- rhombohedral LiGeP in R3m: BEEF-vdW (remark: doubtful) hole effective mass (harmonic mean over directions) 0.289 mₑ
- orthorhombic BaLaNaS3 in Cmcm: r²SCAN volume 27.5 Å³ per atom
- monoclinic AlB2N3 in Cm, -1% [100] uniaxial strain: HSE06 calculated band gap Eg 4.02 eV
- cubic Ba2LuPO6 in Fm-3m, -0.8% isotropic strain within the (001) plane: PBEsol lowest zone-center optical phonon frequency (negative if imaginary) 136.4 cm^-1, mean electronic dielectric constant ε∞ 4.545, isotropically averaged refractive index n(λ → ∞) 2.132, signed birefringence (nε − nω) 0.001
- hcp cadmium metal in P63/mmc, at p = 1.5 GPa: PBEsol ρλ figure of merit for basal-plane transport 12.44 10⁻¹⁶ Ω m², out-of-plane (c-axis) ρλ product 10.98 10⁻¹⁶ Ω m²
- rhombohedral YScN2 in R3m: HSE03 calculated band gap Eg 0.73 eV
- Ti2Ge in I4/mcm: rVV10 (remark: doubtful: it includes the strain energy of another functional's geometry) ΔHf -0.48 eV per atom
- In5P2Sb3 in I-4m2: LDA ΔHf -0.11 eV per atom
- tetragonal TaNb6VSe4 in I4mm: PET-OMat-S (machine-learned potential) (remark: doubtful: it includes the strain energy of another functional's geometry) ΔHf -0.48 eV per atom
- monoclinic Sc2GeS4 in C2/m: PBEsol bulk modulus B 60 GPa
- orthorhombic Cu2MgSiS2Te2 in Fmm2: MACE-MPA-0 (machine-learned potential) Debye temperature derived from elastic moduli 239.0 K
- monoclinic Zn2SnSe3S in Cm: PBEsol volume 24.2 Å³ per atom
- In2TiF6 in C2/m: PBEsol longest Ti–neighbour distance in the first coordination sphere 1.905 angstrom
- orthorhombic ScInO3 in Pna21: PBEsol volume 11.7 Å³ per atom
- orthorhombic Mg5Y in Cmmm, under +3.6% shear between [001] and [100]: PBEsol lowest zone-center optical phonon frequency (negative if imaginary) 137.1 cm^-1
- trigonal TiRhZn in P-3m1: MACE-MPA-0 (machine-learned potential) elastic constant C44 28.97 GPa, Voigt-Reuss-Hill Poisson ratio ν_VRH 0.385, vL (polycrystal) 5.025 km/s, vt (polycrystal) 2.175 km/s, Debye temperature derived from elastic moduli 298.6 K
- orthorhombic Be4CdSSe4 in Imm2: r²SCAN ΔHf -0.90 eV per atom
- triclinic InAu2Sb in P1: PBEsol mean density of states in a window of roughly ±0.4 eV centred on EF 0.388 states/eV per atom
- tetragonal beryllium dicarbide (BeC2) in P42/mnm: r²SCAN+rVV10 (remark: without LO-TO splitting) top zone-centre optical mode 1982 cm^-1
- tetragonal PtCu6Zn in P4/mmm: r²SCAN phonon resistivity ρph perpendicular to c at T = 300 K 5.186 μΩ cm, c-axis electron-phonon resistivity at 300 K 4.415 μΩ cm, dimensionless electron–phonon coupling λel-ph 0.162, mean free path le of conduction electrons at 300 K 23.60 nm
- Nb6PdRh in Pm-3: r²SCAN volume 17.2 Å³ per atom
- monoclinic Ag2PbTiS2Se2 in C2, lattice parameters set to Ag2PbSnS2Se2 values: PBEsol average nearest-neighbor distance ⟨dNN⟩ 2.450 angstrom, avg. NN distance at the Ti site (4 neighbors) 2.353 angstrom
- rhombohedral MnPtO3 in R-3: PBEsol largest local magnetic moment (spin contribution) 3.919 μB
- orthorhombic InGaTeS2 in Cmc21: r²SCAN+D3(BJ) volumetric mass density 4.910 g/cm3, average nearest-neighbor distance ⟨dNN⟩ 2.395 angstrom, lattice constant a 4.015 angstrom, unit-cell edge length b 20.09 angstrom, unit-cell parameter c 6.309 angstrom, Te–neighbour distance averaged over the 2 closest atoms 2.607 angstrom